hybrid DFT (HSE06) gives CdAt2 (R-3m) a calculated band gap of 2.01 eV.
hybrid DFT (HSE06) predicts that InCoMn$_2$N (P4/mmm) ((001)-plane biaxial strain: -2%) has a calculated band gap of 0.00 eV.
PBEsol+SOC gives CuAg$_3$Co$_3$Rh (P-4m2) a calculated band gap of 0.00 eV.
HISS gives PbCu$_7$ (I4/mmm) (remark: doubtful: it relaxed to a cell whose proportions differ from the given one's by over 8%) a calculated band gap of 0.00 eV.
MS-B86bl predicts that InRu$_4$Ti (F-43m) has a calculated band gap of 0.00 eV.
r²SCAN+rVV10 predicts that Au4MnSe4 (I-42m) has a calculated band gap of 0.00 eV.
vdW-DF-cx gives ordered Hf$_{0.2}$Ti$_{0.8}$SeTe (P3m1) a calculated band gap of 0.00 eV.
WC predicts that In$_2$Mg$_2$O$_5$ (P6$_3$/mmc) has a calculated band gap of 1.48 eV.
revM11 predicts that C$_7$H$_9$NO$_2$S (P1) ((100)-plane biaxial strain: -0.75%) has a calculated band gap of 10.41 eV.
DD-r²SCANH predicts that Cd$_2$BaRb$_2$S$_4$ (C2/m) (in the unit cell of Cs$_2$BaCd$_2$S$_4$) has a calculated band gap of 3.48 eV.
HSE06+D3(BJ) gives C$_5$FeO$_5$ (C2/c) (at a pressure of 1.5 GPa) a calculated band gap of 4.76 eV.
PBEsol+DMFT gives Ni$_6$PdSi$_4$ (P3m1) a calculated band gap of 0.00 eV.